Calculated properties

crystal	symmetry	system	theory	result	experiment
LaAgO₂	No. 166	-	DFT-r2SCAN	calculated smallest direct gap 3.46 eV	-
SiCH₆Br₂	No. 8	-	r2SCAN+D4	calculated smallest direct gap 5.25 eV	-
VFeRb₂O₅	No. 4	-	DFT-HSE06	calculated smallest direct gap 4.53 eV; density ρ 3.32 g/cm³	-
PdCu₂Cl₄	No. 1	non-spin-polarized	HSEsol	calculated smallest direct gap 1.60 eV; density ρ 4.30 g/cm³	-
cesium hexachlorogermanate	No. 225	-	HSEsol	calculated smallest direct gap 3.68 eV; density ρ 3.41 g/cm³; ΔE vs. competing phases -51 meV atom⁻¹	density 3.45 g/cm³ ((NH4)2PtCl6 type, single crystal)
NiTlCl₃	No. 194	-	DFT-HSE06	calculated smallest direct gap 4.21 eV	-
KRbO	No. 129	-	DFT-HSE06	calculated smallest direct gap 3.38 eV	-
RbIn2Cl2F5	I4/mmm	-	DFT-r2SCAN	calculated smallest direct gap 2.33 eV	-